DFT results

According to GGA-PBEsol, Li2RaS4Si (space group I-42m) has a ΔH_f of -1.4 eV/atom.
According to HSE06 hybrid DFT, HfZrNb2Sn2 (space group I4mm) has a mean density of states in a window of roughly ±0.4 eV centred on E_F of 0.441 states/eV per atom.